DFT results

* AgBa4Zn in P4/mmm, Ag-site Pd (Pd_Ag), dopant: Pd, 11.1%: DFT-PBEsol electronic density of states near the Fermi level (within about 0.4 eV) 1.006 states/eV per atom
* MoPd7 in Fmmm, Pd-site Cu (Cu_Pd) (next to 2 Mo and 10 Pd), substitution level 1/28: DFT-r2SCAN a-axis lattice constant 5.518 Å, lattice constant b 5.520 Å, c lattice constant 15.56 Å, average bond length at the dopant site (12 nearest neighbors) 2.729 Å, relative change in volume per atom -0.591 %